First-principles data

## amorphous InGaZnO_x (In/Ga/Zn molar ratio 4/2/3), Zn atom (neighbours O at 1.94, 1.94 and 2.06 Å; H at 1.58 Å; nearest metal Zn at 2.87 Å; 1.58 Å from the defect) at interstitial H (charge -1; as H on metal; nearest metals Zn at 1.6 Å, In at 2.0 Å, Zn at 2.7 Å, Zn at 2.8 Å and Zn at 3.1 Å)
LAK on r2SCAN geometries results
remark: such values missed their lab check; a learned potential made the glass; usually not the lowest form at this charge; includes a lasting rearrangement of the glass; the sign means little, as η is near 1
⁶⁷Zn C_Q: -15.7 MHz
quadrupolar asymmetry: 0.97